When HfV2SiC4 [P3m1] (on the lattice of HfCr2SiC4) is calculated with hybrid DFT (HSE06), the computed electronic band gap is 0.00 eV.

When BaNi₂Pb₂O₇ [I4/mmm, No. 139] (on the lattice of BaNi2Sn2O7) is calculated with hybrid DFT (HSE06) (remark: doubtful), the computed electronic band gap is 0.88 eV.